DFT results

According to GW (G0W0@PBE), hexagonal La2O3 has a calculated band gap of 5.77 eV. As measured, it has a band gap of 6.0 eV (indirect, approximate).

At the revPBE level, CsSnICl2 (P4/mmm) shows a calculated band gap of 0.54 eV.

According to vdW-DF-cx, VWSi2C4 (P3m1) (1 + 1 superlattice) has a calculated band gap of 0.00 eV.

According to PBE+SOC, Ru (Fm-3m) has a calculated band gap of 0.00 eV. Measurements on Ru (hexagonal, P63/mmc) find a band gap of 0 eV (a metal, no gap).

According to revPBE, HfSSe (P3m1) has a calculated band gap of 0.58 eV.

At the DFT-HSE06 level, anatase-type SnO2 shows a calculated band gap of 3.22 eV. Experiment gives SnO2 (tetragonal) a band gap of 3.6 eV (bulk value).

According to DFT-HSE06, a freestanding sheet of VPO3 (remark: doubtful: a missing or small moment may come from starting with too little spin, or none) has a calculated band gap of 0.73 eV.

At the rSCAN level, a freestanding sheet of WSSe (bilayer, one layer rotated by 180°, S at the hollow site) shows a calculated band gap of 1.19 eV.